According to scalar-relativistic LDA, the neon–krypton neutral-atom pair in isolation (head-on approach along the lowest potential curve found, at the stated c.m. energy) (remark: the same calculation in r2SCAN missed its lab check on noble gases' repulsion below 80 eV) has a turning-point distance for a collision energy of 1000 eV of 0.4506 angstrom and a turning-point distance for a collision energy of 3000 eV of 0.2952 angstrom. According to r2SCAN+rVV10//rev-vdW-DF2, the transfer of one nitrogen atom from adsorbed MoN(PF3)2 to the Mo/N-terminated β-Mo2N(001) surface to leave adsorbed Mo(PF3)2 (remark: the same calculation in rev-vdW-DF2 missed its lab check) has an energy barrier for the surface reaction from the adsorbed initial state of 0.37 eV. At the PBE0-D3(BJ) on r2SCAN+rVV10 geometries level, the reaction Si-OH + HCl → Si-Cl + H2O of one molecule with one Si-OH bond in a-SiO2 with OH:Si = 1:6 (Si36O75H6 cell) (for cleavage of one typical Si–O bond of length 1.62 Å, Si center bound to 4 O, departing O bound to 1 H and 1 Si, Si–O–H angle 115°) (remark: not checked against measurements; the glass is a bond-switching model) shows an energy of the molecular precursor state relative to the gas-phase molecule plus the empty glass of -0.15 eV. According to ωB97M-V//ωB97X-D3(BJ), the gas-phase dissociative electron attachment e⁻ + In(allyl)Me2 → InMe2 + allyl⁻ (remark: not checked against measurements) has a thermodynamic energy threshold E_thr at 0 K of 1.61 eV. According to B2GP-PLYP-D3(BJ)//ωB97X-D3(BJ), the gas-phase dissociative ionization e⁻ + W(CO)4(CNMe) → W(CO)3(CNMe)⁺ + CO + 2 e⁻ (CNMe: methyl isocyanide) (remark: not checked against measurements) has a thermodynamic energy threshold E_thr at 0 K of 9.36 eV. At the r2SCAN+rVV10 level, In-doped wurtzite AlN with In on 16.7% of cation sites, filling adjacent (0001) planes one after another (mechanically free, Al40In8N48 cell, homogeneous polarity inversion along the layered hexagonal pathway) (remark: not checked against measurements) shows a ferroelectric switching energy barrier of 323.3 meV per formula unit, an energy of the switched state referenced to the as-built state, dopants staying on the same sites of 0.1 meV per formula unit and a ½ΔP on switching, c-axis component of 132.7 μC cm⁻². According to PBEsol, the Σ13 [-111] STGB with a (431) boundary plane in FCC Cu (remark: the same calculation in r2SCAN missed its lab check) has a GB energy of 0.977 J/m². According to PBE0-D3(BJ)//ωB97X-D3(BJ), the product complex of the gas-phase reaction H2O + Si(OH)3(Si(OH)3) → SiH(OH)3 + Si(OH)4 (singlet; second reactant: a molecular model of an oxygen vacancy, which is an Si-Si bond; surface modeled: silica) (remark: not checked against measurements) has a H_rel (298 K, separated reactants as zero) of -167.4 kJ/mol. At the HSE06 on r2SCAN geometries level, an In atom (bonded to 5 O and 1 H; to 6 O without the defect; 2.13 Å from the defect) at an O vacancy holding one H (charge +1; as H on metal; the missing O was bonded to 2 In, 1 Ga and 1 Zn; nearest metals Ga at 1.7 Å, In at 2.4 Å, Zn at 2.6 Å, In at 2.8 Å and Zn at 3.2 Å) in InGaZnO4 (amorphous) (remark: such values missed their lab check, which had only other elements; a learned potential made the glass) shows a C_Q(¹¹⁵In) of 212 MHz. At the transition-state theory on r2SCAN+rVV10 level, MoO2Cl2 adsorbed on a full inhibitor layer of ethanethiol (bound by EtSH → C2H5S* + ½ H2; 5.9 per nm²), less one molecule per cell, on clean Mo(110) (supercell area of 1.54 nm²) (remark: not checked against measurements; it binds more strongly between the inhibitors; the adsorbed precursor is ionized, so this holds only at about one per cell; with estimated vibrations) shows an Arrhenius activation energy for molecular desorption (400 °C) of 1.10 eV, a log10 of the prefactor of molecular desorption in s⁻¹ at 400 °C of 16.4, a decadic logarithm of the molecular desorption rate constant in s⁻¹ at 250 °C of 5.8, a decadic logarithm of the molecular desorption rate constant in s⁻¹ at 400 °C of 8.2 and a decadic logarithm of the molecular desorption rate constant in s⁻¹ at 550 °C of 9.7. At the r2SCAN level, a single In atom inserted into an amorphous SiN:H network with 20 at.% H (charge state +2, averaged over the lowest-energy site in each cell) (remark: this method missed its lab check; the glass is a bond-switching model; the guest binds to a flaw of the glass in some cells) shows a nearest-neighbour distance from In of 2.23 angstrom. According to scalar-relativistic LDA, the zinc–gallium neutral-atom pair in isolation (head-on approach along the lowest potential curve found, at the stated c.m. energy) (remark: not checked against measurements) has a turning-point distance for a collision energy of 1 eV of 1.889 angstrom, a turning-point distance for a collision energy of 3 eV of 1.731 angstrom, a turning-point distance for a collision energy of 10 eV of 1.494 angstrom, a turning-point distance for a collision energy of 30 eV of 1.253 angstrom, a turning-point distance for a collision energy of 100 eV of 1.000 angstrom and a turning-point distance for a collision energy of 300 eV of 0.786 angstrom. At the r2SCAN + defect scattering theory level, Ga substituting for Si in cubic cobalt monosilicide (P2_13) (remark: not checked against measurements; only the initial slope, as a whole at.% may add far less) shows a residual resistivity per atomic percent in the dilute limit of 67.4 μΩ cm per at.%. According to PBE0-D3(BJ), gaseous Si(nPr)(OMe)3 has a Si-C bond distance, center to ligand of 1.853 angstrom, a r_min(Si–O), centre to ligand of 1.631 angstrom, a longest Si–O distance from central atom to ligand of 1.642 angstrom, an intrinsic atomic orbital (IAO) charge of the central Si atom of 1.69 e and a Bader partial charge on the Si centre of 3.17 e. According to PBEsol, Gd-doped m-Hf0.5Zr0.5O2 (P21/c), 6.25 cat% Gd, with 1.56% compensating O vacancies (fully relaxed, single Hf15Zr15Gd2O63 SQS) (remark: not checked against measurements) has a pseudocubic lattice parameter, shortest axis of 5.152 angstrom, a median of the three pseudocubic lattice parameters of 5.203 angstrom and a longest pseudocubic lattice parameter of 5.315 angstrom. According to rev-vdW-DF2, SiF2N(CH3)2 surface species on a NiSi2(111) slab with silicon termination (remark: this method missed its lab check) has a formation energy referenced to gas-phase CH4, NH3, SiH4, HF and H2 of -2.01 eV. According to B2GP-PLYP-D3(BJ)//ωB97X-D3(BJ), dissociative electron capture by gaseous AlBr2I to give AlBr2⁻ and atomic iodine (remark: not checked against measurements) has a thermodynamic energy threshold E_thr at 0 K of 0.98 eV. At the r2SCAN+rVV10 level, Ti(NMe2)4 adsorbed on θ-TaN(0001), with a full layer of NH in the places of the next N (intact molecule, surface coverage 1.12 nm^-2) (remark: not checked against measurements; an idealized termination) shows an Ead (negative values indicate attraction to the surface) of -0.89 eV. At the HSE06 level, a vacancy–N defect pair (V(Al)–N(O)) in alpha-aluminum(III) oxide (charge -3, spin 1/2, about C1 symmetry, nucleus: O with 4 Al at 1.84 to 1.99 Å, 2.62 Å from the atom with the most spin) shows a principal component of A(¹⁷O) with the smallest absolute value of -9.37 MHz, an intermediate-magnitude principal value of the ¹⁷O hyperfine tensor of -9.43 MHz, a ¹⁷O principal hyperfine coupling constant (largest in magnitude) of -29.5 MHz and a core spin-polarisation contribution to A_iso(¹⁷O) of 5.12 MHz. At the r2SCAN-D4//PBE0-D3(BJ) level, the gas-phase reaction ScCl2(hmds) → ScCl2 + hmds (hmds: bis(trimethylsilyl)amido) (remark: not checked against measurements) shows a ΔH_diss(298 K) of the bond of 476.1 kJ/mol. At the harmonic transition-state theory on RPBE//rev-vdW-DF2 level, the reaction SiCl2F* → SiClF* + Cl* on Si-terminated tetragonal WSi2(112) (remark: the saddle has no imaginary mode on a rigid slab; the surface itself rearranges) shows a log10(kf/s⁻¹) at 200 °C of 7.4, a log10(kf/s⁻¹) at 300 °C of 8.2, a log10(kf/s⁻¹) at 400 °C of 8.8 and a log10 of the backward rate constant in site⁻¹ s⁻¹ at 300 °C and unit coverages of 7.0. At the one-shot HSE06 on r2SCAN+rVV10 orbitals and geometries level, the 4-cation-layer rutile (P42/mnm) GeO2(110) slab in vacuum (bare slab, in-plane cell relaxed, areas from the unrelaxed cell) (remark: not checked against measurements; the k-mesh can miss a band edge) shows an average ionization potential of the two surfaces of 9.23 eV, an average electron affinity (EA) of the top and bottom surfaces of 5.62 eV and a calculated Eg (counting any surface states) of 3.60 eV. According to optB88-vdW on rev-vdW-DF2 geometries, an ordered monolayer of the alcohol C4H10O (R-OH → RO* + H*, R = butyl, H* on a surface anion) on bare monoclinic HfO2(001) (remark: not checked against measurements; a small difference, which magnifies errors) has a differential reaction energy per molecule from 2.53 to 3.79 molecules/nm² (negative = favorable) of -2.4 eV. At the ωB97M-V/SMD//B3LYP-D4 level, the aqueous reaction in which the HO2⁻ anion oxidizes the indium–phosphorus bond of the InP model cluster In(OH)2(H2O)-PH2 (3 additional explicit water molecules, 1 M etchant, stepwise oxidation) (remark: this method missed its lab check; probably too high, as this functional overestimates saddles with a long O-O bond; includes the metal's uptake of water; the metal may hold too few waters) shows an electronic energy of the first transition state relative to the separated reactants (P-O forms, O-O breaks and 2 H transfers) of 24.3 kJ/mol. According to ωB97M-V//ωB97X-D3(BJ), the gas-phase reaction HfCl4 + Si(OSiH3)3 → HfCl3 + SiCl(OSiH3)3 (second reactant: a molecular model of an E′ centre, which is a threefold Si with an unpaired electron; surface modeled: silica) (remark: not checked against measurements; strong spin-orbit coupling is left out) has a heat of reaction ΔH at 298 K of -11.4 kJ/mol, a Gibbs free energy of reaction at 100 °C and 1 bar of -12.5 kJ/mol, a Gibbs free energy of reaction at 200 °C and 1 bar of -12.8 kJ/mol, a Gibbs free energy of reaction at 300 °C and 1 bar of -13.0 kJ/mol and a Gibbs free energy of reaction at 400 °C and 1 bar of -13.2 kJ/mol. According to a collision-limit estimate on ωB97M(2)//PBE0-D3(BJ) with Lindemann falloff, the gas-phase reaction IrH(CO)4 → IrH(CO)3 + CO (remark: not checked against measurements) has a log10 of an upper bound on the rate constant in s⁻¹ at 300 °C, in 100 Pa of N2 of 5.0. According to r2SCAN+rVV10, the etch step (*O)3SiF + HCl(g) → (*O)2SiClF + *OH (HCl breaking the Si-O back bond) on α-cristobalite SiO2(101) with 4.9 single silanols per nm² (1.63 nm² cell) has a d(Si–Cl) of the new bond in the product of 2.06 angstrom and a d(O–H) of the new bond in the product of 0.96 angstrom. According to PBE0-D3(BJ) on r2SCAN+rVV10 geometries, the reaction Si-H + H2S → Si-SH + H2 of one molecule with one Si-H bond in a-SiCN:H with 39 at.% H (modeled as Si36N22C28H54) (for the bond with the lowest-energy transition state found) (remark: barely checked against measurements; the glass is a bond-switching model; probably about 0.2 eV too low, to judge by coupled cluster on molecules) has an ETS − E(lowest state of the molecule beside the bond) of 1.80 eV. According to PBEsol, the band of the scissor of NH2 bonded to Si (2 modes per cell) at the reacting site before the step N-H* + SiMe3Cl → N-SiMe2Cl* + CH4 on β-Si3N4(0001) with 6.0 NH2 and 6.0 NH per nm² (1.5 nm² cell) (remark: such values missed their lab check in r2SCAN+rVV10) has an ω_harm (intensity-weighted mean) of 1441 cm-1. According to optB88-vdW//rev-vdW-DF2, scission of surface-bound Al(CH3)Cl2 into surface-bound AlCl2 and CH3 on the Al/Sc termination of Al3Sc(111) (remark: this method puts whole depositions too far uphill) has a ΔE of reaction with adsorbates at infinite separation of 0.25 eV. At the r2SCAN + defect scattering theory level, an Al antisite on the Pd site in cubic PdAl (P2_13) (remark: not checked against measurements) shows a residual resistivity per atomic percent in the dilute limit of 15.0 μΩ cm per at.%. At the HSE06 level, interstitial H in amorphous In-Ga-Zn-O with an In:Ga:Zn atomic ratio of 2:3:1 (structure 7, 174 atoms per cell, EF = EC, μ = ½E(H2)) (remark: a learned potential made the glass; not checked against measurements) shows a defect formation energy at the lowest-energy site, q = +1 of -1.09 eV, a formation energy at the most stable site in charge state -1 (hydride only at charge -1) of 0.48 eV and a formation energy at the energetically preferred site for a hydroxyl beside a pair of trapped electrons, net charge -1 of 0.31 eV.